| formula | case | method | remark | result |
|---|---|---|---|---|
| Ge(100)-(2×1), with one H on each dimer atom | etch step (*Ge)2(*GeH)GeH + H2O(g) + NH3(g) → (*Ge)2(*GeH)Ge(OH) + H2(g) + NH3(g) (H2O replacing H, with NH3 as the proton's relay), 1.28 nm² cell | transition-state theory on HSE06-D3(BJ)//r²SCAN+rVV10 with a CCSD(T) cluster correction | r2SCAN+rVV10 missed its lab check on barriers | log₁₀ of the surface reaction rate constant k (s⁻¹) from the adsorbed state at 25 °C -19.0; log₁₀ of the surface reaction rate constant k (s⁻¹) from the adsorbed state at 250 °C -6.4; log₁₀ of the surface reaction rate constant k (s⁻¹) from the adsorbed state at 600 °C 0.2 |
| the gas-phase dissociation SnH3(OMe)⁺ → SnH2(OMe) + H⁺ | - | ωB97M-V//ωB97X-D3(BJ) | not checked against measurements | energy of dissociation at 0 K 7.45 eV |
| amorphous Si2N2O surface carrying 1.7 × 10¹⁴ NH2, 3.4 × 10¹⁴ OH and 3.4 × 10¹⁴ NH per cm² | band of the O-H stretch of hydrogen-bonded OH bonded to Si (mixed with the N-H stretch of hydrogen-bonded NH bonded to two Si; the lower in wavenumber of 2 such; one mode per cell), lateral cell size 1.2 nm² | r²SCAN+rVV10 | such values missed their lab check in r2SCAN+rVV10; one small patch, and a learned potential made the glass; rough for a hydrogen-bonded group | Morse estimate of the anharmonic vibrational wave number 3375 1/cm |
| gaseous GaCl2(OCH2CF3) | name: dichloro(2,2,2-trifluoroethoxo)gallium | binary-encounter-Bethe (BEB) theory on Hartree-Fock orbitals with an ωB97M-V threshold | not checked against measurements | Maxwellian electron-impact ionization rate coefficient at T_e = 2 eV 1.4e-16 m³/s; Maxwellian electron-impact ionization rate coefficient at T_e = 3 eV 1.5e-15 m³/s; Maxwellian electron-impact ionization rate coefficient at T_e = 5 eV 1.3e-14 m³/s; Maxwellian electron-impact ionization rate coefficient at T_e = 10 eV 8.2e-14 m³/s |
| HF-adsorbed bixbyite In2O3(111) (3.4 HF/nm², initially bare) | removal of one surface atom as H2O(g), lateral cell area of 1.78 nm² | rev-vdW-DF2//r²SCAN+rVV10 | not checked against measurements; a rebuilt layer, which a real surface needn't reach; an upper bound | energy required for removal at the least strongly held site found, any ligands being taken from the surface 1.14 eV |
| a (100) superlattice of rutile TiO2 and SiO2 | 2 and 2 cation planes in turn, stress-free, space group Pmn21, the ideal rutile cell's axes | GGA-PBEsol | the same calculation in PBEsol on the r2SCAN+rVV10 structure missed its lab check | optical relative permittivity parallel to a 5.04; ε_∞ along b 5.11; clamped-ion dielectric constant in the c direction 6.56 |
| fcc Ni | substitutional Y | GGA-PBEsol | the same calculation in RPBE missed its lab check | trace of the relaxation volume tensor 12.5 Å³; slope of the defect formation energy versus biaxial strain in the (111) plane (tensile positive) -250 meV/%; formation energy change per unit tensile strain under [100] uniaxial stress -48 meV/% |
| dissociation of adsorbed CH3CHOH into adsorbed CH2CHOH and H on Ru(0001) | - | rev-vdW-DF2 | - | r(C···H) of the scissile bond in the transition structure 1.46 angstrom; ν_imag of the transition state (magnitude, slab frozen) 845 1/cm; Q_ads^TS (Bader, net) -0.18 e; change in forward activation energy on including zero-point energy -0.15 eV |